DFT results

| crystal | space group | method | result | observed |
|---|---|---|---|---|
| GaSeBr | Pnnm | r²SCAN+rVV10 | mean atomic volume 27.4 Å³/atom | - |
| tetragonal lanthanum oxychloride | No. 129 | r2SCAN | ρ<sub>calc</sub> 5.37 g/cc; formation energy ΔE<sub>cp</sub> relative to the most competing phases -206 meV/atom; cohesive energy 6.19 eV/atom | density = 5.41 g/cm³ (PbFCl type, X-ray density from lattice constants, X-ray diffraction) |
| thallium silver gallium fluoride Tl2AgGaF6 | Fm-3m | an optimally tuned hybrid (PBE-based, with a spin-orbit correction) | offset of the lowest direct gap above the band gap, calculated with the optimally tuned hybrid 0.00 eV | - |
| Fe-Ir compound Fe<sub>2</sub>Ir | No. 139 | r2SCAN | ΔE<sub>f</sub> -0.17 eV/atom | - |